{"compound": "BSb", "system": "atomically thin sheet, +2.4% biaxial strain in its plane", "method": "r²SCAN", "ΔE vs. the undeformed cell [meV per atom]": 26.24, "average in-plane stress σ2D (+ tensile, − compressive) [N/m]": 2.846}
{"compound": "ZrAu4", "space_group": "Pnma", "system": "+3.38% shear strain between [100] and [010]", "method": "EAM (force field)", "ΔE vs. the undeformed cell [meV per atom]": 1.213, "shearing stress [GPa]": 0.601}
{"compound": "Co4NiSi10", "space_group": "Immm", "system": "-1.6% biaxial strain in the (001) plane", "method": "MACE-MPA-0 (machine-learned potential)", "ΔE vs. the undeformed cell [meV per atom]": 7.459, "mean biaxial stress (tension positive) [GPa]": -5.910}
{"compound": "ScAlN2", "space_group": "P4/mmm", "system": "-2% biaxial strain in the (110) plane", "method": "PET-OMat-S (machine-learned potential)", "ΔE vs. the undeformed cell [meV per atom]": 12.03, "mean biaxial stress (tension positive) [GPa]": -9.853}
{"compound": "LiTaO3", "space_group": "R-3c", "system": "-1.5% uniaxial strain along [1-100]", "method": "GGA-PBEsol", "ΔE vs. the undeformed cell [meV per atom]": 1.808, "uniaxial stress (tension positive) [GPa]": -3.672}
{"compound": "Cu₂NiSn", "space_group": "No. 38", "system": "+2.4% uniaxial strain along [010]", "method": "SevenNet-0 (machine-learned potential)", "ΔE vs. the undeformed cell [meV per atom]": 1.680, "uniaxial stress (tension positive) [GPa]": 1.596}
{"compound": "willemite-II Si₃N₄", "system": "+2% biaxial strain in the (001) plane", "method": "GFN1-xTB (tight binding)", "ΔE vs. the undeformed cell [meV per atom]": 7.732, "mean biaxial stress (tension positive) [GPa]": 5.916}
{"compound": "BaPbZr2O6", "space_group": "Pmm2", "system": "-0.5% uniaxial strain along [010]", "method": "GGA-PBEsol", "ΔE vs. the undeformed cell [meV per atom]": 0.272, "uniaxial stress (tension positive) [GPa]": -1.133}
{"compound": "Mg₂CdZn₃Se₆", "space_group": "No. 156", "system": "+1% biaxial strain in the (11-20) plane", "method": "CHGNet 0.3.0+D3(BJ) (machine-learned potential)", "ΔE vs. the undeformed cell [meV per atom]": 0.902, "mean biaxial stress (tension positive) [GPa]": 0.594}
{"compound": "cubic CsPbF₃", "system": "+1.5% biaxial strain in the (001) plane, other dimensions held", "method": "GGA-PBE", "ΔE vs. the undeformed cell [meV per atom]": 2.298, "mean biaxial stress (tension positive) [GPa]": 1.357}
{"compound": "NbVO4", "space_group": "Cmmm", "system": "+0.75% biaxial strain in the (001) plane", "method": "MACE-MPA-0 (machine-learned potential)", "remark": "not the ground state", "ΔE vs. the undeformed cell [meV per atom]": 1.006, "mean biaxial stress (tension positive) [GPa]": 1.824}
{"compound": "MgCu2TiO4", "space_group": "C2/m", "system": "+1% biaxial strain in the (100) plane", "method": "GGA-PBE", "ΔE vs. the undeformed cell [meV per atom]": 1.287, "mean biaxial stress (tension positive) [GPa]": 2.029}